Calculated properties

crystal  system  method  result
the transition state of the gas-phase ligand exchange MoO2Br2 + TiCl4 → MoO2BrCl + TiBrCl3  singlet path, step 1 of 2  ωB97X-D3(BJ)  interatomic distance R(Mo-Br) for the bond cleaved during the reaction 2.47 Å; molybdenum-bromine bond order from Mayer analysis for the bond that the reaction breaks 0.83; interatomic distance R(Ti-Cl) for the bond cleaved during the reaction 2.24 Å; titanium-chlorine bond order from Mayer analysis for the bond that the reaction breaks 0.92; Mo–Cl separation for the bond created by the reaction 2.88 Å; bond order (Mayer) of the Mo–Cl bond formed on going from reactants to products 0.30
the transition state of the gas-phase protolysis MoO2Br2 + CH3CH2OH → MoO2(CH3CH2O)Br + HBr  singlet path  ωB97X-D3(BJ)  breaking Mo–Br bond length 2.97 Å; Mayer bond order of the breaking Mo–Br bond 0.40; breaking H–O bond length 1.34 Å; Mayer bond order of the breaking H–O bond 0.26; Mo-O distance (forming bond) 1.96 Å; Mayer bond order of the forming Mo-O bond 0.67
gas-phase conversion of MoO2Br2 to MoO2(CH3S)Br via protonolysis by CH3SH with release of HBr  -  ωB97X-D3(BJ)  reacting Mo-Br bond length in reactant 1 2.38 Å; Mayer bond order of the reacting Mo-Br bond in the first reactant 1.03; Hirshfeld charge of Mo in the first reactant 0.83 e; separation between the H and S atoms of the second reactant's reacting bond 1.34 Å; Mayer's bond order for the reacting hydrogen-sulfur bond in the second-listed reactant 0.98
vapor-phase conversion of MoBr4 and SiH2I2 into MoBr3I and SiH2BrI by exchange of ligands  -  ωB97X-D3(BJ)  reacting Mo-Br bond length in reactant 1 2.36 Å; Mayer bond order of the reacting Mo-Br bond in the first reactant 1.17; Hirshfeld charge of Mo in the first reactant 0.49 e; separation between the Si and I atoms of the second reactant's reacting bond 2.41 Å; Mayer's bond order for the reacting silicon-iodine bond in the second-listed reactant 1.18; charge on the silicon centre in the second reactant by Hirshfeld partitioning 0.24 e